Q: What does r2SCAN+rVV10 give for 6H-RbMgF3?
A: The ρ_calc is 4.05 g/cc, the energy above the convex hull of competing phases is 9 meV atom⁻¹ and the E_coh is 4.65 eV atom⁻¹.

Task: estimate the GGA-PBEsol result for CoPd3Si8 in Pm-3m, no. 221.
Answer: ρ_calc 5.61 g/cc and N(EF) 0.26 per eV per atom